Computed values

Q: What does LAK on r2SCAN geometries give for an O atom (bonded to 4 Zn; 3.98 Å from the defect) at an O vacancy (charge +2; the missing O was bonded to 1 Ga and 3 Zn; nearest metals Zn at 2.3 Å, Zn at 2.4 Å, Ga at 2.7 Å, Zn at 2.7 Å and Zn at 3.2 Å) in amorphous Ga-Zn oxide (Ga:Zn = 1:5) (remark: such values missed their lab check; a learned potential made the glass; the sign means little, as η is near 1)?
A: The quadrupole coupling C_Q of ¹⁷O is 1.54 MHz.

Task: estimate the ωB97X-D3(BJ) result for gaseous GeCl2I⁻ (singlet, anion of: dichloroiodogermyl radical).
Answer: harmonic wavenumber (mode 1 of 6 in ascending order) 93 cm-1, harmonic wavenumber (mode 2 of 6 in ascending order) 101 cm-1, harmonic wavenumber (mode 3 of 6 in ascending order) 146 cm-1, harmonic wavenumber (mode 4 of 6 in ascending order) 206 cm-1, harmonic wavenumber (mode 5 of 6 in ascending order) 312 cm-1 and harmonic wavenumber (mode 6 of 6 in ascending order) 339 cm-1